DFT results

Compound; Space group; System; Functional; Remark; Result
pristine monoclinic ZrO₂(1̄11); -; "N atom (bonded to 3 H, and to Zr of the surface; donating an H bond to O) of intact adsorbed NH3, 0.75 nm⁻² coverage"; HSE06 ΔSCF on r2SCAN+rVV10 geometries; not checked against measurements; N 1s CLS relative to N coordinated to 3 H in an isolated NH₃ molecule 0.02 eV
transfer of one hydrogen atom from adsorbed Mo(NH₂)(PF₃)₄ to the Mo/N-terminated β-Mo₂N(001) surface to leave adsorbed Mo(NH)(PF₃)₄; -; -; RPBE//rev-vdW-DF2; "this method puts whole depositions too far uphill; a bond is so stretched that an adsorbate may be little more than its pieces"; surface reaction energy ΔE, each adsorbate in its own cell 0.04 eV
bulk diffusion of nitrogen in bcc tungsten; -; -; RPBE; the same calculation in r2SCAN missed its lab check; "energy of substitutional N above the most favourable N configuration there 0.73 eV; relative energy of interstitial N, referenced to the most stable N state there 0.00 eV"
fluorinated m-ZrO₂(1̄11), F areal density 18.0 × 10¹⁴ cm⁻²; -; "reaction ZrBr3* + F* + HBr(g) → ZrBr4* + HF(g) at a top Zr atom (originally bonded to 6 F; already out on the surface, 6.4 Å from its lattice site), for a reconstructed variant of the surface, lateral cell area 1.33 nm²"; r2SCAN+rVV10; "not checked against measurements; a state may be metastable; the surface has many rebuilt forms, and lower ones may exist; the surface is metastable, as it has a lower form"; energy change on ligand uptake 0.50 eV
first intermediate in the aqueous cleavage of the Si-Si bond of SiF2-Si on an edge of a ten-atom cage cut from silicon and capped with H, as on a (100) face (a cluster model of silicon) by F⁻ with NH4⁺; -; "3 further explicit waters, etchant at 1 mol/L, its parts already together, associative path; at this point: adduct"; ωB97M-V/SMD//B3LYP-D4; -; "Wiberg bond order (WBO) of the silicon–silicon bond to the leaving group 0.90; IAO net charge q(Si) of the central atom 1.24 e; net atomic charge of the leaving Si from IAO population analysis -0.04 e"
TaBr₅* dissociation to TaBr₄* + Br* on the (110) face of Al-terminated Al₃Ta carrying 3.6 CH₃CH(CH₂)CH₃ per nm²; -; lateral cell area: 1.4 nm²; rev-vdW-DF2; "this method missed its lab check on clean surfaces' barriers; the layer rearranges into a higher form than its reference, and a lower one may exist"; transition-state energy relative to the adsorbed reactant 0.53 eV
α-quartz SiO₂; -; Si-site Re (Re_Si), charge +1, spin 1, about C2 symmetry, nucleus: Re with 4 O at 1.82 to 1.83 Å, part of the defect and with the most spin; r2SCAN on HSE06 geometries; "transition-metal guests' couplings missed their lab check; the orbital term is left out, and may be large"; anisotropic ¹⁸⁷Re hyperfine constant b (A∥ = a + 2b) -31.5 MHz
wurtzite-phase ZnO (0001) layer between two grounded Zr-terminated ZrN (111) contacts; -; 8 cation layers thick, rock-salt ZrN strained to match the film, single domain; r2SCAN+rVV10; "not checked against measurements; an interface reacted; a band edge is near the Fermi level in r2SCAN+rVV10, so carriers may spill into the film"; polarisation perpendicular to the film for its central atomic structure at E = 0, relative to the h-BN-like layered phase 84.7 μC/cm²
clean Co(0001) surface; -; "surface Co atom (bonded to 9 Co, and to S of the adsorbate; 0.1 Å above the adsorbate-free surface's top heavy atom; one of 2 alike) beside intact adsorbed H2S, 1.19 nm⁻² coverage"; r2SCAN+rVV10; at best metastable, as a reacted form is lower; "Co-Co bond length (min) 2.43 Å; maximum Co–Co bond length 2.54 Å; surface–adsorbate Co–S bond length 2.21 Å"
a bilayer of ZrSSe (Se-Zr-S from the bottom) on ZrSe2 midway between AbC AbC and AbC BcA stacking; -; sites lettered from the bottom, anions in capitals, strained to a common lattice; HSE06-D3(BJ) on r2SCAN+rVV10 geometries; not checked against measurements; electrostatic potential difference (vacuum above minus vacuum below) 78.9 mV
the gas-phase protolysis ReCl5 + HN(CH3)2 → Re(N(CH3)2)Cl4 + HCl; -; -; r2SCAN-D4//ωB97X-D3(BJ); "the same calculation in ωB97M-V missed its lab check on activation energies; strong spin-orbit coupling is left out"; enthalpy barrier at 298 K with respect to the free reactants on the triplet potential energy surface -5.2 kJ/mol
wurtzite AlN; P63mc; Mg on Al's site next to Sc on Al's site, charge -1; DFT-r2SCAN; such values missed their lab check, which had only other elements; "initial-state contribution to the Al 2p XPS binding-energy shift from the pristine crystal, averaged over 2 atoms 2.7 Å from the defect centre -0.66 eV; initial-state Al 2p core-level shift ΔEB with respect to the perfect crystal for the atom at 3.7 Å from the defect centre -0.39 eV; initial-state Al 2p core-level shift ΔEB with respect to the perfect crystal for the atom at 4.1 Å from the defect centre -0.62 eV; initial-state contribution to the Al 2p XPS binding-energy shift from the pristine crystal, averaged over 2 atoms 4.4 Å from the defect centre -0.56 eV"